Computed values

| crystal | symmetry | case | method | remark | result |
|---|---|---|---|---|---|
| β-N4Si3 | - | As_Si, total magnetic moment 0 μB for q = -1 and 1 μB for q = -2 | HISS | it has rearranged away from the named sites; one charge is never the lowest (negative U); the carrier changes its orbital on the way; from an extrapolated curve; such barriers missed their lab check, and real ones can be far lower | classical electron capture barrier at charge -1 from the configuration coordinate diagram 0.09 eV |
| monoclinic HfO2 | No. 14 | H_i-N_i complex, overall spin moment 1 μB when the defect charge is -1, 0 μB when it is -2, metastable arrangement when it is -2 | HSE06 | one charge is never the lowest (negative U); the same atoms are lower as another defect; such barriers missed their lab check, and real ones can be far lower | classical electron capture barrier at charge -1 from the configuration coordinate diagram 0.19 eV; E_b (Marcus), electron capture, q = -1 0.23 eV |
| α-quartz O2Si | - | As_Si-Vac_O complex, overall spin moment 0 μB when the defect charge is +1, 1 μB when it is 0, metastable arrangement when it is 0 | HSE06 | one vibration describes it poorly; from an extrapolated curve; such barriers missed their lab check, and real ones can be far lower | classical electron capture barrier at charge +1 from the configuration coordinate diagram 0.08 eV; E_b (Marcus), electron capture, q = +1 0.02 eV |
| 4H-SiC | P63mc | Ga on Si's site next to a vacancy of C, on the hexagonal site of Si and the quasi-cubic site of C, net spin 0 μB at charge +1 and 1 μB at charge 0 | DD-r2SCAN | from an extrapolated curve; such barriers missed their lab check, and real ones can be far lower | classical electron capture barrier at charge +1 from the configuration coordinate diagram 0.43 eV |
| wurtzite GaN | P63mc | Na on Ga's site, net spin 1 μB at charge -1 and 0 μB at charge -2 | r2SCAN | from an extrapolated curve; such barriers missed their lab check, and real ones can be far lower | classical hole trapping barrier from configuration-coordinate potential energy curves, defect charge -2 before capture 0.51 eV |
| Si | - | Vac_Si-Li_i complex, total magnetic moment 2 μB for q = -1 and 1 μB for q = -2 | HISS | the spin is unsure; such barriers missed their lab check, and real ones can be far lower | classical electron capture barrier at charge -1 from the configuration coordinate diagram 0.00 eV; E_b (Marcus), electron capture, q = -1 0.00 eV; E_b (Marcus), hole capture, q = -2 1.34 eV |